First-principles data

compound  symmetry  theory  remark  E_mix (ref. InGaN2 and ScGaN2, both Cm) [meV per atom]
Ga2InScN4  No. 1  PBE  doubtful: it includes the strain energy of another functional's geometry  0.266